DFT results

With PBEsol, we obtain for the band of the rock of CH3 bonded to N (mixed with the antisymmetric N-C stretch of CH3 bonded to N; the 3rd highest in wavenumber of 3 such; one mode per cell) at the reacting site after the step Zn-O-H* + Hf(NMe2)4 → Zn-O-Hf(NMe2)3* + HNMe2 (earlier: ZnMe2 binds at O-H and loses Me as CH4, then H2O replaces the grafted group's Me with OH, releasing CH4) on α-cristobalite SiO2(101) with 4.9 single silanols per nm² (1.6 nm² cell) (remark: not checked against measurements; the product may have lower forms; rough, from few k-points) an infrared band strength per cell, summed over the two in-plane axes of 14 km/mol.